Calculations on strontium dioxide in Pnma (+0.5% biaxial strain in the (010) plane) with DD-r2SCANH yield a calculated smallest valence-to-conduction band gap at the same k-point of 6.735 eV.

With DFT-HSE06, we obtain for F₆InSb in C2/m (-1.5% uniaxial strain along [100]) a calculated smallest valence-to-conduction band gap at the same k-point of 4.801 eV, a harmonic mean of the directional hole effective masses of 1.052 m_0, a ΔE vs. the undeformed cell of 0.345 meV/atom and a uniaxial stress (+ tensile, − compressive) of -0.337 GPa.

Calculations on bismuthinite (Bi2S3) in Pnma with B3PW91 yield a calculated smallest valence-to-conduction band gap at the same k-point of 2.480 eV. When Bi2S3 (Pnma) is measured, the smallest direct gap is 1.7 eV (electrodeposited film).

Calculations on Li2SnGeS4 in Cm (-1% biaxial strain in the (100) plane) with SCAN+rVV10 yield a calculated smallest valence-to-conduction band gap at the same k-point of 2.410 eV.